Relaxed structures from a DFT study of the reaction AsH2C(CH3)3(g) → AsHC(CH3)3* + H* (dissociative adsorption) at two atoms of one trimer (bare As and bare As) on clean GaAs(111)B-2×2

They can include metastable forms and reference structures, such as a clean host or a free molecule. Learned potentials proposed many of the starting structures, and made any amorphous part.

A slab (As49C4Ga36H29), relaxed in r2SCAN+rVV10 with the first 45 atoms held:
118
Lattice="13.834 0 0 6.917 11.9806 0 0 0 30" pbc="T T F"
H 3.171 0.087 6
H 5.406 1.204 6
H 12.173 2.704 6
H 10.088 4.08 6
H 12.323 5.197 6
H 5.256 6.697 6
H 17.005 8.073 6
H 5.406 9.191 6
H 12.173 10.691 6
As 4.611 0 6.51
As 11.528 3.994 6.51
As 4.611 7.987 6.51
H 11.528 0 7.4
H 1.153 1.997 7.4
H 8.07 1.997 7.4
H 4.611 3.994 7.4
H 8.07 5.99 7.4
H 14.987 5.99 7.4
H 11.528 7.987 7.4
H 8.07 9.984 7.4
H 14.987 9.984 7.4
Ga 4.611 0 8.97
Ga 11.528 0 8.97
Ga 1.153 1.997 8.97
Ga 8.07 1.997 8.97
Ga 4.611 3.994 8.97
Ga 11.528 3.994 8.97
Ga 8.07 5.99 8.97
Ga 14.987 5.99 8.97
Ga 4.611 7.987 8.97
Ga 11.528 7.987 8.97
Ga 8.07 9.984 8.97
Ga 14.987 9.984 8.97
As 0 0 9.785
As 6.917 0 9.785
As 3.458 1.997 9.785
As 10.375 1.997 9.785
As 6.917 3.994 9.785
As 13.834 3.994 9.785
As 3.459 5.99 9.785
As 10.376 5.99 9.785
As 6.917 7.987 9.785
As 13.834 7.987 9.785
As 10.376 9.984 9.785
As 17.293 9.984 9.785
Ga 13.782 0 12.2
Ga 3.501 2.018 12.222
Ga 10.416 1.973 12.226
Ga 6.865 3.993 12.198
Ga 3.498 5.971 12.224
Ga 10.417 6.01 12.222
Ga 13.782 7.988 12.199
Ga 10.42 9.964 12.223
Ga 17.333 10.008 12.226
Ga 6.9 0 12.272
Ga 13.813 3.993 12.269
Ga 6.896 7.988 12.269
As 2.3 0 12.834
As 9.216 3.992 12.835
As 16.132 7.99 12.839
As 9.231 0 13.091
As 5.771 2.005 13.128
As 12.688 1.989 13.13
As 2.314 3.991 13.073
As 5.769 5.981 13.124
As 12.686 5.998 13.126
As 9.232 7.988 13.07
As 5.771 9.991 13.131
As 12.69 9.975 13.132
Ga 2.307 0.001 15.19
Ga 9.22 3.993 15.192
Ga 16.135 7.992 15.197
Ga 9.405 0 15.602
Ga 12.591 1.84 15.612
Ga 5.674 2.155 15.609
Ga 2.487 3.99 15.573
Ga 5.67 5.836 15.605
Ga 12.586 6.143 15.608
Ga 9.406 7.989 15.567
Ga 12.594 9.826 15.617
Ga 19.51 10.141 15.614
As 4.53 0.001 16.183
As 1.196 1.924 16.182
As 8.109 2.072 16.189
As 11.438 3.993 16.191
As 8.109 5.929 16.16
As 15.026 6.053 16.162
As 18.357 7.985 16.188
As 15.03 9.911 16.206
As 8.118 10.053 16.174
As 11.529 0 16.773
As 4.6 3.995 16.761
As 11.515 7.984 16.762
As 3.749 0 18.499
As 1.591 1.232 18.499
As 8.479 2.789 18.502
As 10.635 4.016 18.505
As 8.496 5.279 18.482
As 15.412 6.701 18.484
As 17.562 7.94 18.503
As 15.416 9.191 18.522
As 8.525 10.725 18.493
H 19.087 10.208 19.897
H 10.858 1.448 20.32
As 9.987 0.207 20.42
H 19.897 11.701 20.384
C 19.379 10.815 20.759
H 17.143 9.304 21.301
H 6.261 10.232 21.349
H 9.162 0.804 21.554
C 18.178 11.195 21.619
C 17.46 9.948 22.124
H 12.206 0.99 22.444
H 16.579 10.203 22.718
C 11.706 0.083 22.788
H 18.134 9.365 22.761
H 10.863 0.377 23.415
H 19.331 11.507 23.415

A slab (As49C4Ga36H29), relaxed in r2SCAN+rVV10 with the first 45 atoms held:
118
Lattice="13.834 0 0 6.917 11.9806 0 0 0 30" pbc="T T F"
H 3.171 0.087 6
H 5.406 1.204 6
H 12.173 2.704 6
H 10.088 4.08 6
H 12.323 5.197 6
H 5.256 6.697 6
H 17.005 8.073 6
H 5.406 9.191 6
H 12.173 10.691 6
As 4.611 0 6.51
As 11.528 3.994 6.51
As 4.611 7.987 6.51
H 11.528 0 7.4
H 1.153 1.997 7.4
H 8.07 1.997 7.4
H 4.611 3.994 7.4
H 8.07 5.99 7.4
H 14.987 5.99 7.4
H 11.528 7.987 7.4
H 8.07 9.984 7.4
H 14.987 9.984 7.4
Ga 4.611 0 8.97
Ga 11.528 0 8.97
Ga 1.153 1.997 8.97
Ga 8.07 1.997 8.97
Ga 4.611 3.994 8.97
Ga 11.528 3.994 8.97
Ga 8.07 5.99 8.97
Ga 14.987 5.99 8.97
Ga 4.611 7.987 8.97
Ga 11.528 7.987 8.97
Ga 8.07 9.984 8.97
Ga 14.987 9.984 8.97
As 0 0 9.785
As 6.917 0 9.785
As 3.458 1.997 9.785
As 10.375 1.997 9.785
As 6.917 3.994 9.785
As 13.834 3.994 9.785
As 3.459 5.99 9.785
As 10.376 5.99 9.785
As 6.917 7.987 9.785
As 13.834 7.987 9.785
As 10.376 9.984 9.785
As 17.293 9.984 9.785
Ga 13.785 0.001 12.198
Ga 3.499 2.02 12.226
Ga 10.417 1.978 12.223
Ga 6.866 3.994 12.201
Ga 3.501 5.969 12.226
Ga 10.419 6.012 12.226
Ga 13.782 7.988 12.201
Ga 10.417 9.963 12.225
Ga 17.333 10.004 12.223
Ga 6.891 0 12.268
Ga 13.815 3.997 12.269
Ga 6.899 7.983 12.268
As 2.3 0.001 12.839
As 9.217 3.995 12.839
As 16.134 7.987 12.839
As 9.225 0 13.064
As 5.77 2.006 13.132
As 12.69 1.991 13.122
As 2.312 3.995 13.082
As 5.771 5.981 13.132
As 12.689 5.999 13.134
As 9.23 7.987 13.08
As 5.773 9.989 13.118
As 12.687 9.975 13.132
Ga 2.305 0.003 15.198
Ga 9.225 3.995 15.197
Ga 16.141 7.989 15.197
Ga 9.395 0.001 15.557
Ga 12.595 1.849 15.601
Ga 5.674 2.153 15.616
Ga 2.485 3.995 15.586
Ga 5.674 5.834 15.617
Ga 12.593 6.147 15.619
Ga 9.403 7.986 15.583
Ga 12.589 9.829 15.617
Ga 19.513 10.135 15.595
As 4.525 0 16.194
As 1.193 1.926 16.188
As 8.113 2.067 16.179
As 11.446 3.992 16.195
As 8.113 5.918 16.188
As 15.033 6.066 16.191
As 18.364 7.99 16.188
As 15.03 9.916 16.18
As 8.112 10.055 16.18
As 11.515 -0.001 16.717
As 4.601 3.993 16.769
As 11.517 7.987 16.769
As 3.734 -0.001 18.511
As 1.576 1.237 18.51
As 8.51 2.742 18.501
As 10.66 3.978 18.514
As 8.51 5.23 18.506
As 15.433 6.76 18.508
As 17.584 8.007 18.508
As 15.438 9.25 18.503
As 8.5 10.735 18.502
H 10.278 0.022 19.839
H 19.068 10.867 19.785
As 11.736 0.297 20.177
H 18.173 9.731 21.91
H 16.672 10.661 21.967
C 18.469 11.874 22.137
H 6.582 10.903 22.241
H 9.826 1.201 22.369
C 17.683 10.591 22.373
H 13.554 0.669 22.522
H 11.379 2.017 22.601
C 19.884 11.744 22.694
C 10.836 1.083 22.769
H 17.601 10.392 23.449
H 19.847 11.571 23.775
H 10.75 0.938 23.851

A slab (As49C4Ga36H29), relaxed in r2SCAN+rVV10 with the first 45 atoms held:
118
Lattice="13.834 0 0 6.917 11.9806 0 0 0 30" pbc="T T F"
H 3.171 0.087 6
H 5.406 1.204 6
H 12.173 2.704 6
H 10.088 4.08 6
H 12.323 5.197 6
H 5.256 6.697 6
H 17.005 8.073 6
H 5.406 9.191 6
H 12.173 10.691 6
As 4.611 0 6.51
As 11.528 3.994 6.51
As 4.611 7.987 6.51
H 11.528 0 7.4
H 1.153 1.997 7.4
H 8.07 1.997 7.4
H 4.611 3.994 7.4
H 8.07 5.99 7.4
H 14.987 5.99 7.4
H 11.528 7.987 7.4
H 8.07 9.984 7.4
H 14.987 9.984 7.4
Ga 4.611 0 8.97
Ga 11.528 0 8.97
Ga 1.153 1.997 8.97
Ga 8.07 1.997 8.97
Ga 4.611 3.994 8.97
Ga 11.528 3.994 8.97
Ga 8.07 5.99 8.97
Ga 14.987 5.99 8.97
Ga 4.611 7.987 8.97
Ga 11.528 7.987 8.97
Ga 8.07 9.984 8.97
Ga 14.987 9.984 8.97
As 0 0 9.785
As 6.917 0 9.785
As 3.458 1.997 9.785
As 10.375 1.997 9.785
As 6.917 3.994 9.785
As 13.834 3.994 9.785
As 3.459 5.99 9.785
As 10.376 5.99 9.785
As 6.917 7.987 9.785
As 13.834 7.987 9.785
As 10.376 9.984 9.785
As 17.293 9.984 9.785
Ga 13.782 0.001 12.199
Ga 3.5 2.018 12.224
Ga 10.417 1.976 12.225
Ga 6.866 3.995 12.199
Ga 3.501 5.97 12.224
Ga 10.417 6.013 12.224
Ga 13.783 7.987 12.199
Ga 10.417 9.963 12.224
Ga 17.335 10.006 12.224
Ga 6.897 0 12.27
Ga 13.813 3.993 12.27
Ga 6.896 7.987 12.27
As 2.299 0 12.834
As 9.217 3.994 12.835
As 16.134 7.987 12.835
As 9.23 0 13.078
As 5.771 2.006 13.128
As 12.687 1.988 13.132
As 2.313 3.994 13.075
As 5.77 5.982 13.131
As 12.687 5.999 13.129
As 9.23 7.987 13.079
As 5.771 9.992 13.13
As 12.687 9.974 13.127
Ga 2.308 0.001 15.191
Ga 9.224 3.996 15.192
Ga 16.141 7.988 15.192
Ga 9.403 0.001 15.58
Ga 12.591 1.84 15.616
Ga 5.676 2.153 15.61
Ga 2.488 3.994 15.575
Ga 5.673 5.834 15.615
Ga 12.591 6.145 15.612
Ga 9.404 7.989 15.58
Ga 12.591 9.826 15.609
Ga 19.508 10.14 15.613
As 4.531 -0.001 16.182
As 1.199 1.927 16.179
As 8.114 2.07 16.178
As 11.443 3.993 16.191
As 8.113 5.92 16.181
As 15.031 6.06 16.175
As 18.36 7.988 16.193
As 15.028 9.912 16.178
As 8.115 10.058 16.182
As 4.601 3.992 16.764
As 11.519 7.987 16.764
As 18.435 11.979 16.766
As 3.752 0.001 18.5
As 1.608 1.251 18.496
As 8.502 2.751 18.499
As 10.654 3.998 18.508
As 8.504 5.239 18.501
As 15.418 6.738 18.495
As 17.563 7.991 18.509
As 15.408 9.223 18.497
As 8.514 10.745 18.5
H 12.059 1.574 19.888
H 9.838 0.326 19.951
H 12.907 0.058 20.189
H 17.633 10.804 20.239
C 12.425 0.912 20.679
C 17.167 11.665 20.734
H 13.188 1.448 21.249
H 9.747 2.53 21.281
H 16.34 11.298 21.345
C 11.289 0.419 21.569
H 19.232 10.611 22.201
As 10.521 2.029 22.493
C 18.754 11.483 22.66
H 9.294 1.304 23.025
H 12.584 0.009 23.275
H 17.959 11.12 23.316
